{"compound": "Hf2TaSe6", "space_group": "C2/m", "method": "rev-vdW-DF2", "E_form [eV per atom]": -1.13}